Simulation summary

According to r2SCAN+rVV10, a film of cubic HfW2(110) on monoclinic Cu2GeS3(010) (remark: this method failed a lab check: work of separation) has a work of separation of 3.55 J/m².
At the r2SCAN+rVV10 level, Rh(001) on Al2SiO5(001) (andalusite structure) (remark: this method failed a lab check: a work of adhesion's change between two substrates) shows a work of separation of 1.22 J/m², a work of adhesion (at most twice the metal's surface energy) of 1.22 J/m² and a contact angle of 127 degrees.
According to r2SCAN+rVV10, P3121 Te(10-10) on P-3m1 CaMg2Sb2(10-11) has a work of separation of 0.42 J/m², a shortest distance across of 2.85 Å and an interface dipole of 0.61 eV.
According to r2SCAN+rVV10, Li(110) on Co2Si-type Ni2Si(100) (remark: this method failed its lab check) has a work of separation of 2.33 J/m², a work of adhesion (at most twice the metal's surface energy) of 1.10 J/m² and a contact angle of 0 degrees.